Cd2SnSiAs4 (space group I-42m) by PBEsol -> enthalpy of formation -0.05 eV/atom
RhCu₂Al₄ (space group Cmmm) by HSE06 (remark: doubtful: it includes the strain energy of another functional's geometry) -> enthalpy of formation -0.58 eV/atom
CdTa₂O₆ (space group P4₂/mnm) by MACE-MPA-0 (machine-learned potential) -> enthalpy of formation -2.65 eV/atom
Ti₃S₃Se₂Te (space group P3m1) by LDA (remark: doubtful: it includes the strain energy of another functional's geometry) -> enthalpy of formation -1.23 eV/atom
YAl12 (space group Fm-3m) by PET-MAD-S 1.6 (machine-learned potential) -> enthalpy of formation 0.32 eV/atom
Li2AlGaSe2Te2 (space group P1) by PET-OMAD-S (machine-learned potential) -> enthalpy of formation -0.73 eV/atom
wurtzite CdO, input geometry: Cmc2_1, No. 36 by RPA@r2SCAN -> enthalpy of formation -1.18 eV/atom [experiment: CdO (monteponite, Fm-3m): formation enthalpy -258.2 kJ/mol]
SnGeS₃ (space group P-31m) by PET-OMat-S (machine-learned potential) (remark: doubtful: it includes the strain energy of another functional's geometry) -> enthalpy of formation -0.28 eV/atom
Y₂Sc₂BiSe₃ (space group Cmmm) by BEEF-vdW -> enthalpy of formation -1.38 eV/atom
CdSnBi2 (space group Fm-3m) by HSE06 (remark: doubtful: it includes the strain energy of another functional's geometry) -> enthalpy of formation 0.14 eV/atom
In₃Al₂P₃As₂ (space group Cm) by rSCAN (remark: doubtful: it includes the strain energy of another functional's geometry) -> enthalpy of formation -0.51 eV/atom
Mn₂Au₄Ag₃ (space group C2/m) by HSE06 -> enthalpy of formation -0.20 eV/atom
La₂YNi₉ (space group R-3m) by r2SCAN -> enthalpy of formation -0.30 eV/atom
VIr₄Ni₃ (space group I4/mmm) by r2SCAN -> enthalpy of formation -0.18 eV/atom
Co₆NiTa₂Si₂ (space group P3m1) by vdW-DF-C09 (remark: doubtful: it includes the strain energy of another functional's geometry) -> enthalpy of formation -0.27 eV/atom
Be3Zn3SeTe5 (space group P3m1) by r2SCAN -> enthalpy of formation -0.54 eV/atom
Pd5Zn (space group C2/m) by PET-OMat-S (machine-learned potential) -> enthalpy of formation -0.24 eV/atom
Zr₂FeNi₉ (space group P4/mmm) by SOGGA (remark: doubtful: it includes the strain energy of another functional's geometry) -> enthalpy of formation -0.31 eV/atom
Ba₂Rh₂Zn (space group R-3m) by mBEEF -> enthalpy of formation -0.37 eV/atom
Ba₄Hf₃Te₁₀ (space group I4/mmm) by HSE06 (remark: doubtful: it includes the strain energy of another functional's geometry) -> enthalpy of formation -1.35 eV/atom
Rh₂CoPtAl₄ (space group R-3m) by MACE-MPA-0 (machine-learned potential) -> enthalpy of formation -0.92 eV/atom
In₃Al₂As₅ (space group C2/m) by PBEsol -> enthalpy of formation -0.12 eV/atom
SnBiAs2 (space group R3m) by HSE06 (remark: doubtful: it includes the strain energy of another functional's geometry) -> enthalpy of formation 0.10 eV/atom
Fe6Pt5Ni (space group Immm) by MACE-MPA-0 (machine-learned potential) -> enthalpy of formation -0.20 eV/atom